According to DFT-r2SCAN, HfO2 (space group P21/c) (baddeleyite structure, axes a < b < c, β = 100°) has a Bader charge of O (on the site beside 3 Hf) of -1.30 e, a Bader charge of O (on the site beside 4 Hf and 2 O) of -1.36 e and a Bader charge of Hf (on the site beside 7 O) of 2.66 e.
According to r2SCAN on r2SCAN+rVV10 geometries, an O atom (bonded to C and Si) of intact adsorbed Si(nPr)(OMe)3 on dehydrated amorphous SiO2 surface exposing strained silicon atoms and bearing 1.4 free OH groups per square nanometer (adsorbate coverage of 0.69 per nm²) (remark: one small patch, and a learned potential made the glass; the surface is metastable, as it has a lower form) has a Bader charge of O (ground state) of -1.39 e, a Bader charge of O (with the core hole, counting its charge) of -0.78 e and an adsorbate's gain of Bader electrons with the core hole (which overstates the charge transfer) of 0.10.
According to DFT-r2SCAN, a niobium-on-gallium substitution in IGZO (space group #10) (ordered rows of gallium and zinc, defect charge +2) has a Bader charge of O (one atom 1.8 Å from the defect's centre) of -1.18 e, a Bader charge of O (mean over 3 atoms 1.9 Å from the defect's centre) of -1.23 e, a Bader charge of O (one atom 2.2 Å from the defect's centre) of -1.32 e, a Bader charge of Ga (one atom 3.3 Å from the defect's centre) of 1.90 e, a Bader charge of Zn (mean over 2 atoms 3.3 Å from the defect's centre) of 1.32 e and a Bader charge of Ga (mean over 2 atoms 3.4 Å from the defect's centre) of 1.93 e.
At the DFT-r2SCAN level, the oxygen-hydrogen pair (O_Se–H_i) in 2H-tungsten diselenide (2H polytype, at the measured lattice, charge -1, atom: O with 1 H at 1.00 Å and 3 W at 2.21 Å, part of the defect) shows a Bader charge of O (ground state) of -1.26 e.
At the r2SCAN on r2SCAN+rVV10 geometries level, an O atom (bonded to H and C, and to Al of the surface; donating an H bond to O) of intact adsorbed acetylacetone (enol) on clean RuAl(110) (adsorbate coverage of 1.00 per nm²) shows a Bader charge of O (ground state) of -1.31 e, a Bader charge of O (with the core hole, counting its charge) of -0.85 e and an adsorbate's gain of Bader electrons with the core hole (which overstates the charge transfer) of 0.59.
According to DFT-r2SCAN, an O atom (bonded to 4 Hf at 2.15 to 2.40 Å; 4.3 Å into the monoclinic HfO2(010) from the electrode's outer plane) in a stack of monoclinic HfO2(010) slab contacted on both sides by TiN(001), with a surplus of 3.7 O atoms nm⁻² (remark: one small model of the interface) has a Bader charge of O (ground state) of -1.39 e and a gain of electrons on the atom with a core hole (in the bands within about 1 eV of the Fermi level) of 0.00.
According to DFT-r2SCAN, Ga2O3 (space group C2/m) (β-gallia-type structure, axes b < c < a, β = 104°) has a Bader charge of O (on the site beside 4 Ga) of -1.31 e, a Bader charge of O (on the site beside 3 Ga) of -1.30 e, a Bader charge of Ga (on the site beside 6 O) of 2.00 e and a Bader charge of Ga (on the site beside 4 O) of 1.91 e.
At the DFT-r2SCAN level, the aluminum-carbon pair (Al_Hf–C_O) in HZO (space group #7) (+3 charge state, polar o-phase, Hf and Zr ordered on alternate (001) planes, O site with O–Hf = 2.04–2.13 Å (×2) and O–Zr = 2.17 Å (×1)) shows a Bader charge of O (one atom 1.9 Å from the defect's centre) of -1.28 e, a Bader charge of O (one atom 2.0 Å from the defect's centre) of -1.31 e, a Bader charge of O (one atom 2.3 Å from the defect's centre) of -1.43 e, a Bader charge of O (one atom 2.4 Å from the defect's centre) of -1.44 e, a Bader charge of O (one atom 2.5 Å from the defect's centre) of -1.45 e and a Bader charge of O (one atom 2.6 Å from the defect's centre) of -1.41 e.
According to DFT-r2SCAN, the germanium-vacancy pair (Ge_Al–V_O) in alpha-alumina (space group #167) (net charge -1 e) (remark: the vacancy's electrons may be shared out unevenly) has a Bader charge of O (one atom 2.7 Å from the defect's centre) of -1.70 e, a Bader charge of O (mean over 2 atoms 2.8 Å from the defect's centre) of -1.69 e, a Bader charge of O (one atom 2.9 Å from the defect's centre) of -1.68 e, a Bader charge of O (one atom 3.1 Å from the defect's centre) of -1.70 e, a Bader charge of O (one atom 3.2 Å from the defect's centre, the lower in value of 2 sorts there) of -1.72 e and a Bader charge of O (one atom 3.2 Å from the defect's centre, the higher in value of 2 sorts there) of -1.64 e.
At the r2SCAN on r2SCAN+rVV10 geometries level, an O atom (in C6H17N2OZr; bonded to H and Zr, and to Zr of the surface) of the adsorbed product of the step O-Zr(NEtMe)3* + H2O → O-Zr(NEtMe)2(OH)* + HNEtMe (earlier: Zr(NEtMe)4 binds at O-H and loses NEtMe as HNEtMe) on hydroxylated monoclinic ZrO2(-111), with 4.5 bridging OH per nm² (coverage 0.75 per nm²) (remark: the product may have lower forms) shows a Bader charge of O (ground state) of -1.37 e, a Bader charge of O (with the core hole, counting its charge) of -0.83 e and an adsorbate's gain of Bader electrons with the core hole (which overstates the charge transfer) of 0.21.
According to DFT-r2SCAN, a germanium-on-zinc substitution in wurtzite zinc oxide (space group #186) (charge +2, atom: O with 1 Ge at 1.79 Å and 3 Zn at 2.11 to 2.13 Å, 1.8 Å from the defect) has a Bader charge of O (ground state) of -1.28 e and a change in the Bader charge of O (from the perfect crystal) of -0.01 e.
According to r2SCAN on r2SCAN+rVV10 geometries, a surface O atom (bonded to 2 Ti, and to Mo of the adsorbate; level with the adsorbate-free surface's top heavy atom; one of 2 alike) beside the adsorbed product of the step MoO2Cl2 → MoO2Cl* + Cl* on bare TiO2 rutile (110) surface (adsorbate coverage of 0.87 per nm²) (remark: the product may have lower forms) has a Bader charge of O (ground state) of -1.15 e, a Bader charge of O (with the core hole, counting its charge) of -0.76 e and a range of the initial-state O 1s shifts over the like atoms (highest less lowest) of 0.28 eV.
At the DFT-r2SCAN level, a hydrogen interstitial defect in tetragonal strontium titanate (space group #140) (net charge +1 e) shows a Bader charge of O (one atom 1.0 Å from the defect's centre) of -1.36 e, a Bader charge of O (one atom 2.0 Å from the defect's centre) of -1.31 e, a Bader charge of O (one atom 2.1 Å from the defect's centre) of -1.31 e, a Bader charge of Ti (one atom 2.2 Å from the defect's centre) of 2.27 e, a Bader charge of Ti (one atom 2.3 Å from the defect's centre) of 2.27 e and a Bader charge of Sr (mean over 2 atoms 2.4 Å from the defect's centre) of 1.62 e.
At the r2SCAN on r2SCAN+rVV10 geometries level, an O atom (bonded to C and Al; accepting an H bond from O) of intact adsorbed AlMe2(OiPr) on OH/H-terminated Si(100)-(2×1) (one of each per dimer, all OH on the same side of the dimer row) (adsorbate coverage of 0.85 per nm²) shows a Bader charge of O (ground state) of -1.38 e, a Bader charge of O (with the core hole, counting its charge) of -0.79 e and an adsorbate's gain of Bader electrons with the core hole (which overstates the charge transfer) of 0.12.
According to r2SCAN on r2SCAN+rVV10 geometries, a surface O atom (bonded to 2 Si of the adsorbate; 1.3 Å above the adsorbate-free surface's top heavy atom) beside reacted Si2H6 (split into HOSi (with O from the slab, on Ir), 4 × H (on Ir) and SiH (on Ir and O)) on (2×2) phase of fcc-site O on Ir(111) at 1/4 ML coverage (adsorbate coverage of 0.98 per nm²) (remark: other products may be lower) has a Bader charge of O (ground state) of -1.58 e and a Bader charge of O (with the core hole, counting its charge) of -0.97 e.
According to DFT-r2SCAN, Ga on In's site next to a vacancy of O in bixbyite In2O3 (space group Ia-3) (charge +2, on the In site with 6 O at 2.13 to 2.23 Å, atom: O with 1 Ga at 1.96 Å and 3 In at 2.14 to 2.41 Å, 2.0 Å from the defect) has a Bader charge of O (ground state) of -1.28 e and a change in the Bader charge of O (from the perfect crystal) of 0.01 e.